{"compound": "Y4Cu2ZnGa", "space_group": "R-3m", "method": "HSE06 hybrid DFT", "formation energy per atom [eV/atom]": -0.41}
{"compound": "CdZrF6", "space_group": "P-31c", "method": "SevenNet-l3i5 (machine-learned potential)", "formation energy per atom [eV/atom]": -3.18}
{"compound": "ordered Na1.5Rb0.5KBi", "space_group": "P3m1", "method": "PET-MAD-S 1.6 (machine-learned potential)", "formation energy per atom [eV/atom]": -0.45}
{"compound": "KVHFI2", "space_group": "Pmmm", "method": "DFT (PBEsol)", "formation energy per atom [eV/atom]": -1.15}